Compound & System & Theory & Remark & Result \\
\hline
low-density SiO₂ glass & one Xe atom, at one cell's bottleneck, in a ring of 10 Si and 10 O atoms, centred 2.04 Å from the nearest atom of the undisturbed glass, closest contact Xe to O 2.93 Å & PBE0-D3(BJ) on r²SCAN+rVV10 geometries & not checked against measurements; the glass is a bond-switching model & activation energy for permeation, from the gas phase to the top of the easiest path through the glass 1.56 eV; activation energy for diffusion, from the most stable site to the top of the easiest path through the glass 1.93 eV \\
FSG (SiOF) with 7 at.% F (modeled as Si₃₆F₈O₆₈) & one Kr atom, at one cell's bottleneck, in a ring of 7 Si and 7 O atoms, centred 2.02 Å from the nearest atom of the undisturbed glass, closest contact Kr to O 2.79 Å & PBE0-D3(BJ) on r²SCAN+rVV10 geometries & not checked against measurements; the glass is a bond-switching model & activation energy for permeation, from the gas phase to the top of the easiest path through the glass 1.31 eV; activation energy for diffusion, from the most stable site to the top of the easiest path through the glass 1.59 eV \\
amorphous Si₄₀O₇₀ cell representing SiOₓ at x = 1.75 & one H2O molecule, at one cell's bottleneck, in a ring of 7 Si and 6 O atoms, centred 2.37 Å from the nearest atom of the undisturbed glass, closest contact H to O 1.94 Å & rev-vdW-DF2 on r²SCAN+rVV10 geometries & not checked against measurements; the glass is a bond-switching model & activation energy for permeation, from the gas phase to the top of the easiest path through the glass 0.08 eV; activation energy for diffusion, from the most stable site to the top of the easiest path through the glass 0.60 eV \\
amorphous SiOCN with 11% H (modelled as Si40O40N18C10H14) & one Xe atom, at one cell's bottleneck, in a ring of 9 Si, 6 N and 3 O atoms, centred 1.75 Å from the nearest atom of the undisturbed glass, closest contact Xe to H 2.48 Å & rev-vdW-DF2 on r²SCAN+rVV10 geometries & not checked against measurements; the glass is a bond-switching model & activation energy for permeation, from the gas phase to the top of the easiest path through the glass 2.50 eV; activation energy for diffusion, from the most stable site to the top of the easiest path through the glass 2.84 eV \\
Si₃N₄ glass & one Ne atom & rev-vdW-DF2 on r²SCAN+rVV10 geometries & not checked against measurements; a learned potential made the glass; in some cells the top is approximate, as no saddle converged & median percolation barrier for permeation through 5 glass cells, each measured from the free gas 4.39 eV; migration barrier from the lowest-energy site to the highest saddle point on the most favorable path through the glass, median across 5 simulation cells 3.96 eV \\
amorphous porous organosilicate (SiCOH) with a 2:3 molar ratio of methyl groups to silicon (Si₂₇C₁₈O₄₅H₅₄ structural model) & one Xe atom, at one cell's bottleneck, centred 2.54 Å from the nearest atom of the undisturbed glass, closest contact Xe to H 2.84 Å & r²SCAN+rVV10 & not checked against measurements; the glass is a bond-switching model & activation energy for permeation, from the gas phase to the top of the easiest path through the glass -0.07 eV; activation energy for diffusion, from the most stable site to the top of the easiest path through the glass 0.24 eV; change in the permeation barrier due to zero-point motion 0.01 eV \\
a-SiCN:H with 39 at.% H (modeled as Si₃₆N₂₂C₂₈H₅₄) & one triplet O2 molecule, at one cell's bottleneck, in a ring of 13 Si, 10 C and 3 N atoms, centred 1.84 Å from the nearest atom of the undisturbed glass, closest contact O to H 2.18 Å & rev-vdW-DF2 on r²SCAN+rVV10 geometries & not checked against measurements; the glass is a bond-switching model; the search can miss sites where the gas takes an electron or reacts & activation energy for permeation, from the gas phase to the top of the easiest path through the glass 0.35 eV; activation energy for diffusion, from the most stable site to the top of the easiest path through the glass 0.61 eV \\
Si₄₀C₄₄H₆₀ model of a-SiC:H at 42 at% H & one H2O molecule, at one cell's bottleneck, centred 1.4 Å from the nearest atom of the undisturbed glass, closest contact H to H 1.45 Å & r²SCAN on r²SCAN+rVV10 geometries & not checked against measurements; the glass is a bond-switching model & activation energy for permeation, from the gas phase to the top of the easiest path through the glass 0.57 eV; activation energy for diffusion, from the most stable site to the top of the easiest path through the glass 0.82 eV \\
TiO₂ glass & one H2O molecule, at one cell's bottleneck, centred 1.88 Å from the nearest atom of the undisturbed glass, closest contact H to O 1.32 Å & r²SCAN on r²SCAN+rVV10 geometries & not checked against measurements; a learned potential made the glass; for the intact gas, which may also react with the glass; the gas reacts beyond the saddle; a lower path may be missing & activation energy for permeation, from the gas phase to the top of the easiest path through the glass 1.58 eV; activation energy for diffusion, from the most stable site to the top of the easiest path through the glass 2.13 eV \\
hydrogenated amorphous carbon (a-C:H, 36 at.% H, C₉₆H₅₄ cell) & one NH3 molecule, at one cell's bottleneck, centred 1.77 Å from the nearest atom of the undisturbed glass, closest contact H to H 1.65 Å & r²SCAN+rVV10 & not checked against measurements; the glass is a bond-switching model; for the intact gas, which may also react with the glass & activation energy for permeation, from the gas phase to the top of the easiest path through the glass 1.14 eV; activation energy for diffusion, from the most stable site to the top of the easiest path through the glass 1.66 eV; change in the permeation barrier due to zero-point motion 0.13 eV \\
Ta₂O₅ glass & one Ar atom & PBE0-D3(BJ) on r²SCAN+rVV10 geometries & not checked against measurements; a learned potential made the glass; in some cells one of the path's saddles is unconfirmed, so the barrier may be too low & median percolation barrier for permeation through 5 glass cells, each measured from the free gas 3.33 eV; migration barrier from the lowest-energy site to the highest saddle point on the most favorable path through the glass, median across 5 simulation cells 3.02 eV \\
phosphosilicate glass with one P to eight Si (modelled as Si32P4O74) & one Ar atom, at one cell's bottleneck, in a ring of 7 Si, 2 P and 9 O atoms, centred 1.83 Å from the nearest atom of the undisturbed glass, closest contact Ar to O 2.58 Å & rev-vdW-DF2 on r²SCAN+rVV10 geometries & not checked against measurements; the glass is a bond-switching model & activation energy for permeation, from the gas phase to the top of the easiest path through the glass 1.37 eV; activation energy for diffusion, from the most stable site to the top of the easiest path through the glass 1.58 eV \\
hybrid organosilica glass (SiCOH) with CH₂ substituted for one in four bridging oxygens (simulation cell Si₃₂C₁₆O₄₈H₃₂) & one CO2 molecule, at one cell's bottleneck, in a ring of 9 Si, 1 C and 8 O atoms, centred 2.24 Å from the nearest atom of the undisturbed glass, closest contact O to H 2.08 Å & r²SCAN on r²SCAN+rVV10 geometries & not checked against measurements; the glass is a bond-switching model; a lower path may be missing & activation energy for permeation, from the gas phase to the top of the easiest path through the glass 1.17 eV; activation energy for diffusion, from the most stable site to the top of the easiest path through the glass 1.35 eV \\
hydrogenated amorphous silicon nitride (SiN:H) with 20% H (modelled as Si44N62H26) & one Ne atom & r²SCAN+rVV10 & not checked against measurements; the glass is a bond-switching model; in some cells the barrier is only a lower bound for its path, or the top is approximate, as no saddle converged & median percolation barrier for permeation through 5 glass cells, each measured from the free gas 1.14 eV; ZPE-corrected permeation barrier (highest point on the lowest-barrier path through the glass, relative to the free gas, median of 5 cells) 1.18 eV; migration barrier from the lowest-energy site to the highest saddle point on the most favorable path through the glass, median across 5 simulation cells 1.13 eV; migration energy E_m including zero-point energy (highest point of the easiest path across the glass, relative to the most stable site, 5-cell median) 1.15 eV \\
GeS₂ glass & one H2 molecule, at one cell's bottleneck, centred 2.71 Å from the nearest atom of the undisturbed glass, closest contact H to S 2.71 Å & PBE0-D3(BJ) on r²SCAN+rVV10 geometries & not checked against measurements; a learned potential made the glass & activation energy for permeation, from the gas phase to the top of the easiest path through the glass 0.04 eV; activation energy for diffusion, from the most stable site to the top of the easiest path through the glass 0.17 eV \\
borophosphosilicate glass with three B and two P to 14 Si (modelled as Si28B6P4O75) & one H2 molecule, at one cell's bottleneck, in a ring of 5 Si, 1 B, 1 P and 7 O atoms, centred 2.1 Å from the nearest atom of the undisturbed glass, closest contact H to O 2.38 Å & PBE0-D3(BJ) on r²SCAN+rVV10 geometries & not checked against measurements; the glass is a bond-switching model & activation energy for permeation, from the gas phase to the top of the easiest path through the glass 0.23 eV; activation energy for diffusion, from the most stable site to the top of the easiest path through the glass 0.38 eV \\
amorphous Nb2O5 & one Ar atom, at one cell's bottleneck, in a ring of 6 Nb and 6 O atoms, centred 1.82 Å from the nearest atom of the undisturbed glass, closest contact Ar to O 2.63 Å & r²SCAN+rVV10 & not checked against measurements; a learned potential made the glass; bonds of the glass change; the top is approximate, as no saddle converged & activation energy for permeation, from the gas phase to the top of the easiest path through the glass 1.81 eV; activation energy for diffusion, from the most stable site to the top of the easiest path through the glass 1.73 eV; change in the permeation barrier due to zero-point motion 0.03 eV \\
amorphous Al3O3N & one H2 molecule, at one cell's bottleneck, in a ring of 5 Al, 1 N and 4 O atoms, centred 1.87 Å from the nearest atom of the undisturbed glass, closest contact H to O 2.02 Å & r²SCAN+rVV10 & not checked against measurements; a learned potential made the glass; bonds of the glass change; for the intact gas, which may also react with the glass & activation energy for permeation, from the gas phase to the top of the easiest path through the glass 1.70 eV; activation energy for diffusion, from the most stable site to the top of the easiest path through the glass 1.12 eV; change in the permeation barrier due to zero-point motion 0.17 eV \\
HfSiO₄ glass & one H2 molecule, at one cell's bottleneck, in a ring of 2 Hf, 4 Si and 6 O atoms, centred 2.23 Å from the nearest atom of the undisturbed glass, closest contact H to O 2.12 Å & PBE0-D3(BJ) on r²SCAN+rVV10 geometries & not checked against measurements; a learned potential made the glass & activation energy for permeation, from the gas phase to the top of the easiest path through the glass 0.29 eV; activation energy for diffusion, from the most stable site to the top of the easiest path through the glass 0.48 eV \\
amorphous silicon oxycarbide with 9% C and no H (modelled as Si42C10O64) & one NH3 molecule, at one cell's bottleneck, in a ring of 9 Si, 2 C and 7 O atoms, centred 1.71 Å from the nearest atom of the undisturbed glass, closest contact N to Si 1.90 Å & r²SCAN on r²SCAN+rVV10 geometries & not checked against measurements; the glass is a bond-switching model; for the intact gas, which may also react with the glass & activation energy for permeation, from the gas phase to the top of the easiest path through the glass 0.63 eV; activation energy for diffusion, from the most stable site to the top of the easiest path through the glass 1.76 eV \\
AlN glass & one H2 molecule, at one cell's bottleneck, in a ring of 3 Al and 3 N atoms, centred 1.78 Å from the nearest atom of the undisturbed glass, closest contact H to Al 1.76 Å & r²SCAN+rVV10 & not checked against measurements; a learned potential made the glass; for the intact gas, which may also react with the glass & activation energy for permeation, from the gas phase to the top of the easiest path through the glass 3.89 eV; activation energy for diffusion, from the most stable site to the top of the easiest path through the glass 3.75 eV; change in the permeation barrier due to zero-point motion 0.24 eV \\
InGaZnO₄ glass & one He atom, at one cell's bottleneck, in a ring of 1 Ga, 1 In, 2 Zn and 4 O atoms, centred 1.58 Å from the nearest atom of the undisturbed glass, closest contact He to Zn 1.85 Å & PBE0-D3(BJ) on r²SCAN+rVV10 geometries & not checked against measurements; a learned potential made the glass & activation energy for permeation, from the gas phase to the top of the easiest path through the glass 1.49 eV; activation energy for diffusion, from the most stable site to the top of the easiest path through the glass 1.18 eV \\
amorphous Al2SiO5 & one He atom & r²SCAN+rVV10 & not checked against measurements; a learned potential made the glass & median percolation barrier for permeation through 5 glass cells, each measured from the free gas 0.92 eV; ZPE-corrected permeation barrier (highest point on the lowest-barrier path through the glass, relative to the free gas, median of 5 cells) 1.00 eV \\
a-SiCN:H with 21 at.% H (modeled as Si₄₆N₃₂C₂₆H₂₈) & one CO molecule, at one cell's bottleneck, centred 1.66 Å from the nearest atom of the undisturbed glass, closest contact C to H 1.96 Å & PBE0-D3(BJ) on r²SCAN+rVV10 geometries & not checked against measurements; the glass is a bond-switching model; for the intact gas, which may also react with the glass; the gas reacts beyond the saddle & activation energy for permeation, from the gas phase to the top of the easiest path through the glass 1.25 eV; activation energy for diffusion, from the most stable site to the top of the easiest path through the glass 1.58 eV \\